Calculated properties

When a Ga dopant on a B site in ytterbium diboride (YbB2) in P6/mmm, no. 191 (substitution level 1/36) is calculated with r²SCAN (remark: doubtful), the substitution energy E_sub is 1.1 eV.
We ran PET-OMAD-S (machine-learned potential) on Ge substituting for As in Ba2Au2SnAs in P-6m2 (1 in 4) and found that its substitution energy E_sub is 0.6 eV.